Q: What does r²SCAN+rVV10 give for orthorhombic Cu₅Er₄K₃Te₁₀ (Pmn2₁)?
A: The ΔE_f is -1.09 eV/atom.

Task: estimate the r²SCAN result for epsilon1-Cu3Ge (Pmmn).
Answer: ΔE_f 0.01 eV/atom

Task: estimate the r²SCAN+rVV10 result for inverse spinel Fe₂NiO₄ (P4₁22).
Answer: ΔE_f -1.62 eV/atom
When Fe2NiO4 (trevorite, Fd-3m) is measured, the formation enthalpy is -258.1 kcal/mol, or -1.599 eV/atom.

Task: estimate the r²SCAN result for PtAuGa2 (P-3m1).
Answer: ΔE_f -0.45 eV/atom

Task: estimate the r²SCAN result for trigonal Ta₂CdBa₃O₉ (P3̄m1).
Answer: ΔE_f -3.06 eV/atom

Q: What does r²SCANh give for monoclinic Al₁₅InC₈S₈ (C2)?
A: The ΔE_f is -0.69 eV/atom.

Task: estimate the r²SCAN result for Ce5Si3 (I4/mcm).
Answer: ΔE_f -0.63 eV/atom

Q: What does r²SCAN give for full-Heusler Ga₂RhLi?
A: The ΔE_f is -0.58 eV/atom.

Task: estimate the r²SCAN+rVV10 result for Sr2Cr3As2O2 (I4/mmm).
Answer: ΔE_f -1.59 eV/atom

Q: What does r²SCAN give for orthorhombic Gd₂CaO₄ (Pnma)?
A: The ΔE_f is -3.50 eV/atom.

Q: What does HSE give for tetragonal Ga₂₀Ag₃NaS₃₂ (I4̄2m)?
A: The ΔE_f is -0.77 eV/atom.

Task: estimate the r²SCAN result for orthorhombic Zn₂PtMn (Pmmn).
Answer: ΔE_f -0.49 eV/atom